At the r²SCAN level, ZnCd₂Se₃ (#156) shows a cell volume per atom of 26.7 Å³ per atom.
According to EV93, Al₃TaO₇ (#20) has a conduction-band effective mass of 1.08 m₀.
At the PET-OMat-S+D3(BJ) (machine-learned potential) level, ordered In₀.₅Ga₀.₅S (#15) shows a Debye temperature (elastic) of 204.5 K.
According to GGA-PBEsol, TaCu₂In (#225) has a lowest optical-branch frequency at the BZ center (negative for an imaginary mode) of 137.3 cm-1.
According to r²SCAN, YAg₂Zn₂ (#139) (+1.2% biaxial strain in the (110) plane) has a unit-cell edge length a of 4.106 angstrom, a c-axis lattice parameter of 11.55 angstrom, a density of 7.428 g/cm^3, an avg. NN distance r_NN of 2.660 angstrom, a distance from silver to the closest atom in its first coordination shell of 2.643 angstrom and a longest Ag bond length in the first coordination shell of 2.934 angstrom.
At the r²SCAN+D3(BJ) level, TiPt₂Se₆ (#164) shows a unit-cell edge length a of 3.672 angstrom, a c-axis lattice parameter of 16.65 angstrom, a density of 7.789 g/cm^3, an avg. NN distance r_NN of 2.526 angstrom, a distance from selenium to the closest atom in its first coordination shell of 2.498 angstrom and a longest Se bond length in the first coordination shell of 2.578 angstrom.
At the DFT-LDA level, FeIr₃ (#123) (+3.6% biaxial strain in the (110) plane) shows a near-Fermi-level density of states (DOS, window half-width ≈ 0.4 eV) of 1.154 states/eV per atom and a highest spin moment of any atom of 2.528 μ_B.
At the PET-MAD-S 1.6 (machine-learned potential) level, C₃Si₇ (#44) shows a lowest optical-branch frequency at the BZ center (negative for an imaginary mode) of -363.6 cm-1.
According to GGA-PBEsol, Sc₅InGaN₇ (#160) has a cell volume per atom of 11.1 Å³ per atom.
According to DFT-LDA, LaAlSi (P-6m2) has a near-Fermi-level density of states (DOS, window half-width ≈ 0.2 eV) of 0.161 states/eV per atom.
At the GGA-PBEsol level, TaAu₅ (#12) (-1.5% biaxial strain in the (001) plane) (remark: without LO-TO splitting) shows an ω_max(Γ) of 166 cm-1.
According to HSE, LuAuSi (P63mc) has a calculated band gap E_g of 0.00 eV.
At the HSE level, NbCoGa₂ (#123) shows a lowest optical-branch frequency at the BZ center (negative for an imaginary mode) of 113.8 cm-1.
At the r²SCAN level, WNi₄ (#166) shows an E_form of 0.21 eV atom⁻¹.
At the WC level, CoNiCu (#156) shows a near-Fermi-level density of states (DOS, window half-width ≈ 0.2 eV) of 1.079 states/eV per atom, a Fermi-surface average of v_F of 2.995 10⁵ m/s, an electron spin polarization in an energy window around E_F of -67.68 % and a highest spin moment of any atom of 1.657 μ_B.
According to sX-LDA, AgCuCdSnSe₄ (#82) has a calculated band gap E_g of 0.59 eV.
According to r²SCAN+D3(BJ), BiAsSe3 (R3m) (at 1 GPa) has a (V − V_0)/V_0 of -2.613 %.
At the HSE level, ordered Ga₀.₅Al₀.₅N (#156) (remark: doubtful: it includes the strain energy of another functional's geometry) shows a structural energy difference relative to the P4̄m2 form of -10.24 meV atom⁻¹.
At the GGA-PBEsol level, BaMnCoP₂ (#119) shows a cell volume per atom of 17.3 Å³ per atom.
At the r²SCAN level, Lu6TeS12 (R-3) shows a cell volume per atom of 22.7 Å³ per atom.
At the GGA-PBEsol level, Mg₃Cd₂HgS₆ (#12) shows a density of 3.999 g/cm^3, an avg. NN distance r_NN of 2.378 angstrom, a unit-cell edge length a of 6.828 angstrom, a cell length b of 11.78 angstrom, a c-axis lattice parameter of 7.453 angstrom and a β angle of the conventional unit cell of 107.0 degrees.
According to AM05, NaSiH (P21/m) has a lowest optical-branch frequency at the BZ center (negative for an imaginary mode) of 127.0 cm-1.
At the AK13 level, ordered Rb₂PtSTe₀.₅Se₀.₅ (#8) (remark: doubtful) shows a conduction-band effective mass of 1.04 m₀.
At the r²SCAN level, RbIn2TlSe4 (P-6m2) shows a static relative permittivity of 18.7.